Simulation summary

Compound  Space group  Theory  Remark  Result
Mg6Rh5Pd  Cmmm  r²SCAN  metallic, and in good metals electrons carry most of the heat  bulk over shear modulus 1.95; longitudinal sound speed 5.42 km/s; transverse sound speed 2.99 km/s; mean sound speed 3.33 km/s; Debye temperature 403 K; minimum lattice thermal conductivity 1.0 W/(m K)
C9H12N4O  P-1  r2SCAN+rVV10  -  mean electron mass 2.80 m_e
TlSb3F18  P-3  r2SCAN+rVV10  -  bulk over shear modulus 2.01; longitudinal sound speed 2.73 km/s; transverse sound speed 1.49 km/s; mean sound speed 1.66 km/s; Debye temperature 204 K; minimum lattice thermal conductivity 0.54 W/(m K)
CaAuF5  P-1  r²SCAN  -  r2SCAN gap without the coupling 2.97 eV
GdVO3  P-1  r2SCAN+U  -  field gradient Vzz (Gd) 12.6 ×10²¹ V/m²; field gradient's asymmetry (Gd) 0.15; quadrupole coupling size (Gd) 386 MHz; highest NQR line (Gd) 194 MHz; field gradient Vzz (V) -6.81 ×10²¹ V/m²; field gradient's asymmetry (V) 0.21
LuBiO3  Pnma  r²SCAN  -  quadrupole coupling size (Bi) 177 MHz; highest NQR line (Bi) 29.4 MHz
KPtIO6  P312  r2SCAN + spin-orbit coupling  -  valence spin splitting 150 meV; conduction spin splitting 160 meV
TaFe2Rh  P4/mmm  r²SCAN  -  colour CIELAB (L*) 81; colour CIELAB (a*) -1; colour CIELAB (b*) -4; colour CIELAB (C*) 4
YCu3Co4O12  Im-3  r2SCAN+U  -  bulk modulus 249 GPa
Nd4O4Se3  Amm2  r²SCAN  -  elastic constant (C11) 167 GPa; elastic constant (C12) 49.6 GPa; elastic constant (C13) 49.2 GPa; elastic constant (C22) 184 GPa; elastic constant (C23) 61.1 GPa; elastic constant (C33) 129 GPa
Sr2Mg(BO3)2  C2/m  r²SCAN  -  electron mass (at 11° from the normal to the ab plane) 0.44 m_e; electron mass (along b) 0.95 m_e; electron mass (at 11° from a) 0.96 m_e
Hf2AlB6  P6/mmm  r²SCAN  metallic, and in good metals electrons carry most of the heat  electronic thermal conductivity by Wiedemann Franz at 300 K 85 W/(m K); bulk over shear modulus 1.19; longitudinal sound speed 7.58 km/s; transverse sound speed 4.77 km/s; mean sound speed 5.25 km/s; Debye temperature 740 K; minimum lattice thermal conductivity 2.1 W/(m K)